DFT results

Formula	Space group	Theory	Result
ordered SnTe0.2Se0.8	C2/m, monoclinic	HSE06 + SOC	intrinsic Seebeck coefficient at 900 K 1 μV/K
Sr2MgBiP	Cmc21	HSE06 + SOC	intrinsic Seebeck coefficient along the c axis at 900 K 6 μV/K
ZrCuSiP	P4/nmm	HSE06 + SOC	Seebeck tensor component Saa at 300 K without doping -5 μV/K; Seebeck tensor component Saa at 600 K without doping -11 μV/K; intrinsic Seebeck coefficient along the c axis at 300 K -1 μV/K
W2MoS6	P3m1	HSE06 + SOC	Seebeck tensor component Saa at 600 K without doping -264 μV/K; intrinsic Seebeck coefficient along the c axis at 600 K 876 μV/K; intrinsic Seebeck coefficient along the c axis at 900 K 243 μV/K